Computed values

monoclinic HfO2, (Ta_Hf + H_i) complex, overall spin moment 0 μB when the defect charge is +2, 1 μB when it is +1, metastable arrangement when it is +1 by HSE06 (remark: one charge is never the lowest (negative U); the pair isn't bound at some charges; the host also self-traps holes; such values missed their lab check) => emission width at 0 K (hole capture at charge +1) 0.56 eV